DFT results

Calculations on a Si dangling bond (backed by three Si, a model of the Pb1 centre) near the interface of SiO2 on Si(001) (0.6 Å into the Si from interface 2, total charge 0, reaction: Si-H + H2O → Si-OH + H2) with r²SCAN+rVV10 (remark: one path at one site in one model; the products have a lower arrangement; not checked against measurements) yield a reverse activation energy of 1.53 eV and a reaction energy of -0.03 eV.

Calculations on a Si dangling bond bonded to two Si atoms and one Ge atom near the interface of a HfO2/SiO2 gate stack on strained Si0.5Ge0.5(001), Si0.5Ge0.5 at the in-plane lattice constant of Si (0.6 Å into the Si0.5Ge0.5 from interface 4, the lower (001) face of Si0.5Ge0.5 against SiO2, total charge 0, reaction: Si• + H2 → Si-H + H) with r²SCAN+rVV10 (remark: one path at one site in one model; the released atom ends up bonded, not free; the products have a lower arrangement; the same calculation in HSE06 missed its lab check) yield a reverse activation energy of 0.76 eV and a reaction energy of 0.23 eV.